Computed values

Compound; Space group; System; Functional; Volume [A^3/atom]
Rh3VAs4; Pm; -; r2SCAN meta-GGA; 15.7
CoNb4NiW2; R-3m; (0001) biaxial strain, ε = +2%; GGA-PBEsol; 15.7
Ga2Al4AsBi5; P3m1; -; GGA-PBEsol; 30.3
Br6SbSnTl; P312; (0001) biaxial strain, ε = -3.6%; PET-OMAD-S (machine-learned potential); 36.4
SrNi2P2; I4/mmm; -; GGA-PBEsol; 16.0
InNi4U; F-43m; -; PBEsol+U; 13.8
AlKSe2; I4/mcm; -; optPBE-vdW; 26.8
Co2Ni3Pt5; C2/m; (001) biaxial strain, ε = +0.8%; GGA-PBEsol; 13.0